First-principles data

Within r2SCAN meta-GGA, NiCo₃Si₈ [Pm3̄m, cubic] is found to have a mean on-site interatomic force constant (IFC) for Co of 257 N/m, a mean on-site interatomic force constant (IFC) for Ni of 213 N/m and a mean on-site interatomic force constant (IFC) for Si of 181 N/m.
Within r²SCAN+rVV10, GaLiBr₃ [P2₁/m, monoclinic] is found to have a mean on-site interatomic force constant (IFC) for Li of 17 N/m, a mean on-site interatomic force constant (IFC) for Ga of 171 N/m and a mean on-site interatomic force constant (IFC) for Br of 67 N/m.
Within r2SCAN meta-GGA, Sn₄Sr [Cmcm, orthorhombic] is found to have a mean on-site interatomic force constant (IFC) for Sr of 57 N/m and a mean on-site interatomic force constant (IFC) for Sn of 50 N/m.
TaNd₃O₇ [C222₁, orthorhombic] was studied in r2SCAN meta-GGA, where its mean on-site interatomic force constant (IFC) for Nd equals 211 N/m, its mean on-site interatomic force constant (IFC) for Ta equals 462 N/m and its mean on-site interatomic force constant (IFC) for O equals 182 N/m.
Within r²SCAN+U+rVV10, VO₃H₂ [C2/c, monoclinic] is found to have a mean on-site interatomic force constant (IFC) for V of 516 N/m, a mean on-site interatomic force constant (IFC) for O of 346 N/m and a mean on-site interatomic force constant (IFC) for H of 214 N/m.
ZrCuSiAs-type LaZnAsO [P4/nmm] was studied in r2SCAN meta-GGA, where its mean on-site interatomic force constant (IFC) for La equals 172 N/m, its mean on-site interatomic force constant (IFC) for Zn equals 73 N/m, its mean on-site interatomic force constant (IFC) for As equals 111 N/m and its mean on-site interatomic force constant (IFC) for O equals 133 N/m.
BiCaSr₂N [P4/mmm, tetragonal] was studied in r²SCAN+rVV10, where its mean on-site interatomic force constant (IFC) for Sr equals 83 N/m, its mean on-site interatomic force constant (IFC) for Ca equals 69 N/m, its mean on-site interatomic force constant (IFC) for Bi equals 60 N/m and its mean on-site interatomic force constant (IFC) for N equals 97 N/m.
LiH₃Se₂O₆ [Pc, monoclinic] was studied in r2SCAN meta-GGA, where its mean on-site interatomic force constant (IFC) for Li equals 42 N/m, its mean on-site interatomic force constant (IFC) for H equals 188 N/m, its mean on-site interatomic force constant (IFC) for Se equals 561 N/m and its mean on-site interatomic force constant (IFC) for O equals 296 N/m.
Within r²SCAN+rVV10, Ag₃YTe₃ [R3̄, rhombohedral] is found to have a mean on-site interatomic force constant (IFC) for Ag of 42 N/m, a mean on-site interatomic force constant (IFC) for Y of 79 N/m and a mean on-site interatomic force constant (IFC) for Te of 95 N/m.
Within r²SCAN+U+rVV10, TiOCl [Pmmn] is found to have a mean on-site interatomic force constant (IFC) for Ti of 249 N/m, a mean on-site interatomic force constant (IFC) for O of 204 N/m and a mean on-site interatomic force constant (IFC) for Cl of 96 N/m.
Al₉Rh₂ [P2₁/c, monoclinic] was studied in r2SCAN meta-GGA, where its mean on-site interatomic force constant (IFC) for Rh equals 226 N/m and its mean on-site interatomic force constant (IFC) for Al equals 108 N/m.
Within r2SCAN meta-GGA, Ag₂BaSiS₄ [I222, orthorhombic] is found to have a mean on-site interatomic force constant (IFC) for Ag of 48 N/m, a mean on-site interatomic force constant (IFC) for Ba of 60 N/m, a mean on-site interatomic force constant (IFC) for Si of 295 N/m and a mean on-site interatomic force constant (IFC) for S of 135 N/m.
Within r2SCAN meta-GGA, BaNdCuO2(BO3) [P4bm] is found to have a mean on-site interatomic force constant (IFC) for Ba of 99 N/m, a mean on-site interatomic force constant (IFC) for Nd of 206 N/m, a mean on-site interatomic force constant (IFC) for Cu of 212 N/m, a mean on-site interatomic force constant (IFC) for B of 593 N/m and a mean on-site interatomic force constant (IFC) for O of 228 N/m.
ordered CdTe₀.₇₅S₀.₂₅ [Pmm2, orthorhombic] was studied in r²SCAN+rVV10, where its mean on-site interatomic force constant (IFC) for Cd equals 80 N/m, its mean on-site interatomic force constant (IFC) for Te equals 109 N/m and its mean on-site interatomic force constant (IFC) for S equals 108 N/m.
γ-P3N5 [Imm2] was studied in r2SCAN meta-GGA, where its mean on-site interatomic force constant (IFC) for P equals 694 N/m and its mean on-site interatomic force constant (IFC) for N equals 494 N/m.
Within r²SCAN+rVV10, TlGeI₃ [Pnma, orthorhombic] is found to have a mean on-site interatomic force constant (IFC) for Tl of 16 N/m, a mean on-site interatomic force constant (IFC) for Ge of 49 N/m and a mean on-site interatomic force constant (IFC) for I of 41 N/m.
rhombohedral double perovskite OsCrSr₂O₆ was studied in r²SCAN+U, where its mean on-site interatomic force constant (IFC) for Sr equals 104 N/m, its mean on-site interatomic force constant (IFC) for Cr equals 314 N/m, its mean on-site interatomic force constant (IFC) for Os equals 651 N/m and its mean on-site interatomic force constant (IFC) for O equals 207 N/m.
RhSnSbO6 [P42nm] was studied in r2SCAN meta-GGA, where its mean on-site interatomic force constant (IFC) for Rh equals 516 N/m, its mean on-site interatomic force constant (IFC) for Sn equals 421 N/m, its mean on-site interatomic force constant (IFC) for Sb equals 533 N/m and its mean on-site interatomic force constant (IFC) for O equals 260 N/m.
Within r2SCAN meta-GGA, CaSiO₃-walstromite is found to have a mean on-site interatomic force constant (IFC) for Ca of 122 N/m, a mean on-site interatomic force constant (IFC) for Si of 755 N/m and a mean on-site interatomic force constant (IFC) for O of 311 N/m.
Within r2SCAN meta-GGA, Y₇LaO₁₂ [C2/c, monoclinic] is found to have a mean on-site interatomic force constant (IFC) for La of 223 N/m, a mean on-site interatomic force constant (IFC) for Y of 243 N/m and a mean on-site interatomic force constant (IFC) for O of 156 N/m.
Sr₃SbBO₃ [P6₃/mmc, hexagonal] was studied in r2SCAN meta-GGA, where its mean on-site interatomic force constant (IFC) for Sr equals 91 N/m, its mean on-site interatomic force constant (IFC) for Sb equals 73 N/m, its mean on-site interatomic force constant (IFC) for B equals 599 N/m and its mean on-site interatomic force constant (IFC) for O equals 281 N/m.
Within r²SCAN+rVV10, C8H4K2O4 [P21/c] is found to have a mean on-site interatomic force constant (IFC) for K of 50 N/m, a mean on-site interatomic force constant (IFC) for H of 227 N/m, a mean on-site interatomic force constant (IFC) for C of 797 N/m and a mean on-site interatomic force constant (IFC) for O of 400 N/m.
Within r²SCAN+U, In₂ScFeO₆ [R3, rhombohedral] is found to have a mean on-site interatomic force constant (IFC) for Fe of 230 N/m, a mean on-site interatomic force constant (IFC) for Sc of 248 N/m, a mean on-site interatomic force constant (IFC) for In of 259 N/m and a mean on-site interatomic force constant (IFC) for O of 186 N/m.
LaGeSbO₆ [P312, trigonal] was studied in r2SCAN meta-GGA, where its mean on-site interatomic force constant (IFC) for La equals 151 N/m, its mean on-site interatomic force constant (IFC) for Ge equals 421 N/m, its mean on-site interatomic force constant (IFC) for Sb equals 627 N/m and its mean on-site interatomic force constant (IFC) for O equals 231 N/m.
Within r2SCAN meta-GGA, CoNbP [Pnma, orthorhombic] is found to have a mean on-site interatomic force constant (IFC) for Nb of 220 N/m, a mean on-site interatomic force constant (IFC) for Co of 182 N/m and a mean on-site interatomic force constant (IFC) for P of 237 N/m.
(C₄H₈N₁₀)Cl₂·2H₂O [P1̄, triclinic] was studied in r²SCAN+rVV10, where its mean on-site interatomic force constant (IFC) for C equals 901 N/m, its mean on-site interatomic force constant (IFC) for H equals 240 N/m, its mean on-site interatomic force constant (IFC) for O equals 546 N/m, its mean on-site interatomic force constant (IFC) for N equals 736 N/m and its mean on-site interatomic force constant (IFC) for Cl equals 46 N/m.
Within r2SCAN meta-GGA, ZnH₄C₄O₄ [C2/c, monoclinic] is found to have a mean on-site interatomic force constant (IFC) for Zn of 189 N/m, a mean on-site interatomic force constant (IFC) for H of 225 N/m, a mean on-site interatomic force constant (IFC) for C of 848 N/m and a mean on-site interatomic force constant (IFC) for O of 431 N/m.
Within r2SCAN meta-GGA, beta-CuB₄O₇ is found to have a mean on-site interatomic force constant (IFC) for Cu of 222 N/m, a mean on-site interatomic force constant (IFC) for B of 499 N/m and a mean on-site interatomic force constant (IFC) for O of 432 N/m.
Within r²SCAN+U, Ca5Cr3O12Cl [P63] is found to have a mean on-site interatomic force constant (IFC) for Ca of 115 N/m, a mean on-site interatomic force constant (IFC) for Cr of 706 N/m, a mean on-site interatomic force constant (IFC) for Cl of 63 N/m and a mean on-site interatomic force constant (IFC) for O of 227 N/m.
ScSe₃ [Cmcm, orthorhombic] was studied in r²SCAN+rVV10, where its mean on-site interatomic force constant (IFC) for Sc equals 94 N/m and its mean on-site interatomic force constant (IFC) for Se equals 94 N/m.
Within r²SCAN+rVV10, MnMg₂Te₃ [Cc, monoclinic] is found to have a mean on-site interatomic force constant (IFC) for Mg of 80 N/m, a mean on-site interatomic force constant (IFC) for Mn of 89 N/m and a mean on-site interatomic force constant (IFC) for Te of 97 N/m.
Mg₂Te₃O₈ [C2/c, monoclinic] was studied in r2SCAN meta-GGA, where its mean on-site interatomic force constant (IFC) for Mg equals 153 N/m, its mean on-site interatomic force constant (IFC) for Te equals 454 N/m and its mean on-site interatomic force constant (IFC) for O equals 219 N/m.